compound	space group	system	theory	remark	result
surface reaction SiH2I2* → SiH2I* + I* on silicon-terminated CoSi2(111) precovered with 1.3 iPr-amd/nm²	-	1.49 nm² cell, iPr-amd: N,N'-diisopropylacetamidinate	RPBE//rev-vdW-DF2	the reactant is unbound in this method, so this means little	transition-state energy relative to the adsorbed reactant 1.45 eV
diamond cubic Si	Fd-3m	Al on Si's site next to interstitial Fe, net spin 4 μB at charge +1 and 3 μB at charge 0	HISS	this method missed its lab check	(1+/0) donor level above the valence band 0.28 eV; (1+/0) donor level below the conduction band 1.14 eV
Ir(CH2CHCHCH2)Cp adsorbed on Ir(111) precovered with 5.6 NH per nm²	-	lateral cell area: 1.61 nm²	optB88-vdW//rev-vdW-DF2	the same calculation in rev-vdW-DF2 missed its lab check on clean surfaces; the layer has a lower arrangement that the search missed; the search may have missed a lower arrangement of the layer	formation energy (against Ir(CH2CHCHCH2)Cp(g)) -1.05 eV
GaMe3 adsorbed on bare anatase TiO2(001)	-	adsorbed as the whole molecule, 0.78 per square nanometre	ωB97M-V//r2SCAN+rVV10	not checked against measurements; partly dissociated, with a bond stretched by over 18%; the real surface's reconstruction is left out; the surface is metastable, as it has a lower form; a bond of the surface opens	E_ads (negative for stable adsorption) -1.73 eV
otherwise H-passivated Ge(001)-2×1 surface	-	reaction B2H6(g) → BH3* + BH3(g) (dissociative adsorption; one BH3 stays on the Ga atom) at the two atoms of one dimer (bare Ge and bare Ga), lateral cell area of 2.56 nm²	r2SCAN+rVV10	the saddle covers only part of the step	change in activation energy on including ZPE, with the adsorbed state as the initial state -0.09 eV; zero-point energy correction to the transition-state energy relative to the separated reactants -0.06 eV
adsorbate-free InP(110)	-	band of the torsion of CH3 bonded to N (mixed with the skeletal bend at N bonded to two C and In; skeletal bend at In bonded to N and three P; one mode per cell) at the reacting site after the step SiMe3(NMe2) → SiMe3* + NMe2*, A_cell = 1.5 nm²	rev-vdW-DF2	not checked against measurements; the product may have lower forms	IR intensity per cell from the dynamic dipole normal to the surface 2.2 km/mol
Co(CH2CHCH2)(CO)3 + TiCl4 → CoCl(CO)3 + Ti(CH2CHCH2)Cl3 (gas-phase ligand exchange)	-	-	PBE0-D3(BJ)//ωB97X-D3(BJ)	not checked against measurements	enthalpy of the activated complex at 298 K relative to the separated-reactant asymptote (triplet route, elementary step 1 of 2) 88.9 kJ/mol
a-InGaZnO (In:Ga:Zn = 3:1:1)	-	O atom (neighbours Ga at 1.85 Å (which has 4 O), Ga at 1.87 Å (4 O), In at 2.12 Å (5 O); 2.42 Å from the defect) at an O vacancy (charge +2; the missing O was bonded to 2 In and 1 Ga; nearest metals Ga at 2.1 Å, In at 2.2 Å, In at 2.3 Å, In at 3.2 Å and Zn at 3.3 Å), broadening width 1 eV, energies corrected to reproduce the experimental peak in ZnO	LAK with a full core hole on r2SCAN geometries	such values missed their lab check; a learned potential made the glass; includes a lasting rearrangement of the glass	O K-edge onset energy (σ = 0.25 Mb) 532.38 eV; center of gravity of the O K-edge absorption from 528 to 548 eV 538.48 eV; position of the only O K-edge absorption peak 535.3 eV
bare β-Mo2N(001)	-	ordered monolayer of the carboxylic acid C9H18O2 (R-COOH → RCOO* + ½ H2, R = octyl)	optB88-vdW on rev-vdW-DF2 geometries	this kind of calculation missed its lab check; r2SCAN+rVV10's magnetism here may be an artefact	preferred areal density based on per-molecule energy (3.69 versus 5.54) 5.54 molecules/nm²
SnO2 (tetragonal, P42/mnm) with 4.17% V occupancy of the Sn site (1.1×10²¹ cm⁻³)	-	neutral dopants on a regular lattice, r2SCAN cell of the dopant-free crystal, SOC off	DFT-r2SCAN	not checked against measurements	total magnetic moment per dopant 1 μB; magnetic moment of the vanadium atom 1.01 μB; local magnetic moment on the neighbors of V -0.12 μB
SiH3SiH2SiH2 on tetragonal MoSi2(112), Si-terminated, precovered with (CH3)3CN (2.4 nm⁻²)	-	lateral cell area: 1.65 nm²	r2SCAN+rVV10//rev-vdW-DF2	the same calculation in rev-vdW-DF2 missed its lab check on clean surfaces; the clean surface's cell may differ in width	adsorption energy difference from the bare surface (positive if weaker) 0.59 eV
amorphous indium-zinc oxide (1:1 In:Zn)	-	In atom (bonded to 5 O; 3.08 Å from the defect) at interstitial H (charge -1; as a hydroxyl; nearest metals Zn at 2.4 Å, Zn at 2.5 Å, Zn at 2.8 Å, Zn at 2.8 Å and Zn at 2.8 Å)	HSE06 on r2SCAN geometries	such values missed their lab check, which had only other elements; a learned potential made the glass; it may ionize in a larger cell; metals trap two of the electrons, and in HSE06 such forms are almost never as stable as charge +1	nuclear quadrupole interaction constant C_Q(¹¹⁵In) -183 MHz
HfB2	P6/mmm	Sc_Hf defect, rich limits from the elemental reference phases or the onset of spontaneous vacancy formation, neglecting secondary compound phases	RPBE on r2SCAN geometries	not checked against measurements; may not be converged with the cell's size	Sc impurity formation energy in the Hf-rich limit, referenced to bulk Sc -0.05 eV; Sc impurity formation energy in the B-rich limit, referenced to bulk Sc -2.98 eV
polar orthorhombic (Pca21) Hf0.75Zr0.25O2 with Ca on 6.25% of the cation sites and compensating vacancies on 3.12% of the O sites	-	stress-free, one quasi-random Hf23Zr7Ca2O62 cell, uniform polarization reversal with oxygen crossing the cation planes, through Pbcm	r2SCAN+rVV10	-	mean anion displacement between the two polarization states, relative to the cations 0.699 Å; effective charge per anion over the polarisation reversal path -2.00 e
3C-SiC	-	Zn_Si defect, spin state with total moment 1 μB for defect charge -1 and 0 μB for defect charge -2	DD-r2SCAN	-	configuration-coordinate difference ΔQ between the q = -1 and q = -2 equilibrium geometries 1.06 amu^½ Å; largest single-atom relaxation between charge states -1 and -2 0.10 Å
wurtzite GaN	-	Cd_Ga–Ge_Ga center, charge +1, spin 1/2, about C1 symmetry, nucleus: Ge with 4 N at 1.83 to 1.89 Å, part of the defect, 3.92 Å from the atom with the most spin	PBEsol on HSE06 geometries	-	⁷³Ge NQCC (eQV_zz/h) 14.2 MHz; net unpaired spin inside the atomic Voronoi polyhedron 0.000 electrons
otherwise clean (110)-oriented GaSb surface	-	reaction H2(g) + CH3* → H* + CH4(g) (exchange with a surface group; the molecule's H atom bonds to the surface group's C atom, and the rest of the molecule stays on the surface) at a surface Ga atom, co-adsorbed H on an adjacent Sb, slab supercell with 1.58 nm² surface area per side	transition-state theory on RPBE//r2SCAN+rVV10	not checked against measurements	log10 of the reaction rate per free site in s⁻¹ from the gas at 1 Torr and 400 °C -8.8; log10 of the reaction rate per free site in s⁻¹ from the gas at 1 Torr and 550 °C -6.6; log10 of the reaction rate per free site in s⁻¹ from the gas at 1 Torr and 700 °C -5.0
α-quartz SiO2(10-10) with 7.6 vicinal silanols per nm²	-	reaction O-H* + SiH3(NiPr2) → O-SiH3* + HNiPr2 (first ligand exchange), 1.31 nm² cell	ωB97M-V//r2SCAN+rVV10 with a CCSD(T) cluster correction	r2SCAN+rVV10 missed its lab check on barriers	Ea, largest rise from a local minimum to a saddle point 0.16 eV; ΔE‡ measured from the infinitely separated reactants -0.59 eV; activation energy of the reverse reaction starting from the adsorbed products 0.49 eV; max(Ej − Ei) over all states i and later states j of the reaction path, including the desorbed state 0.38 eV
the gas-phase ligand exchange TaH3Cp2 + Zn(C2H5)2 → TaH2(C2H5)Cp2 + ZnH(C2H5)	-	-	PBE0-D3(BJ)//ωB97X-D3(BJ)	not checked against measurements	reaction enthalpy ΔHr (298 K) 44.9 kJ/mol
GaP (F-43m) with Si replacing 3.12% of the P atoms (7.7×10²⁰ cm⁻³)	-	neutral dopants on a regular lattice, r2SCAN cell of the dopant-free crystal, SOC off	DFT-r2SCAN	the same calculation in HSE06 missed its lab check	hole optical effective mass 0.459 mₑ; unscreened plasma frequency 1.52 eV
fluorinated monoclinic HfO2(-111), with 18.3 F per nm²	-	reaction Hf(OH)* + F* + H2O(g) → Hf(OH)2* + HF(g) at a top Hf atom (originally bonded to 6 F; already out on the surface, 6.3 Å from its lattice site), in a rebuilt form of the surface, 1.31 nm² cell	HSE06-D3(BJ)//r2SCAN+rVV10	not checked against measurements; the surface has many rebuilt forms, and lower ones may exist; the surface is metastable, as it has a lower form	ΔE_rxn for the ligand-uptake step 0.11 eV
short-circuited RuAl/PbTiO3/RuAl (001) heterostructure with Ru-terminated RuAl and with PbTiO3 in the tetragonal P4mm phase	-	16 cation planes thick, ending in TiO2 below and PbO above, CsCl-type RuAl strained to fit the film, abrupt single-domain model	r2SCAN+rVV10	not checked against measurements; the electrode is strained by up to 8.0%; an energy is sensitive to spin	net energy change on reversing the polarization from down to up 0.42 J/m^2
hydroxylated monoclinic ZrO2(-111), with 4.5 bridging OH per nm²	-	surface O atom (bonded to 3 Zr, and to Hf of the adsorbate; 0.8 Å below the adsorbate-free surface's top heavy atom) beside intact adsorbed Hf(NMe2)4, coverage 0.75 per nm²	PBEsol ΔSCF on r2SCAN+rVV10 geometries	its lab check passed, but had no case like this; a bond of the surface opens	O 1s BE (vs. E_vac of the adsorbate-free surface, one-point calibration to experiment) 534.78 eV; oxygen 1s core-electron binding energy shift (ΔCEBE) from the same level in the substrate -0.05 eV
bare Cu(100)	-	F atom (bonded to 2 Cu of the surface) of adsorbed atomic F, coverage 0.99 per nm²	r2SCAN ΔSCF on r2SCAN+rVV10 geometries	its lab check passed, but had no case like this	F 1s BE (vs. EF, one-point calibration to experiment) 682.80 eV